When CNNb2 (No. 74) (+0.5% uniaxial strain along [100]) is calculated with PBE, the energy relative to the unstrained cell is 0.440 meV/atom and the uniaxial stress, positive in tension is 2.084 GPa. We ran PBEsol on TaNbP2 (Imm2) (+2% biaxial strain in the (001) plane) and found that its energy relative to the unstrained cell is 14.95 meV/atom and its mean in-plane stress, positive in tension is 7.784 GPa.